DFT results

When a Zn atom (bonded to 4 O; 3.72 Å from the defect) at an O vacancy holding two H (charge 0; as two H on metals; the missing O was bonded to 2 In and 1 Zn; nearest metals In at 2.1 Å, In at 2.5 Å, Zn at 2.5 Å, Zn at 2.6 Å and Zn at 3.7 Å) in low-density a-InGaZnO4 (ρ = 4.75 g/cm³) is calculated with LAK on r2SCAN geometries (remark: such values missed their lab check; a learned potential made the glass), the quadrupole coupling C_Q of ⁶⁷Zn is -16.5 MHz.